[PBEsol] one adsorbed Al atom on an Cu(100) substrate (remark: the same calculation in r2SCAN+rVV10 missed its lab check on barriers): hopping diffusion barrier in the easiest direction = 0.551 eV, barrier for exchange with a surface atom = 0.772 eV
[RPBE] single Cu adatom on Al-substituted Ru(0001) (Al in 1/4 of the top layer) (remark: not checked against measurements; the added element's arrangement is assumed): hopping diffusion barrier in the easiest direction = 0.251 eV